{"compound": "O vacancy with added 2 H near the interface of SiO2 on Si0.5Ge0.5(001) strained to Si", "system": "d_int = 0.3 Å (in Si0.5Ge0.5, from interface #1)", "method": "HSE06", "remark": "one site in one model; one charge is only metastable; this method missed its lab check", "thermodynamic charge transition level ε(+2/+1) referenced to the Si0.5Ge0.5 valence band maximum [eV]": -0.09, "thermodynamic charge transition level ε(+2/0) referenced to the Si0.5Ge0.5 valence band maximum [eV]": -1.22, "thermodynamic charge transition level ε(+1/0) referenced to the Si0.5Ge0.5 valence band maximum [eV]": -2.34}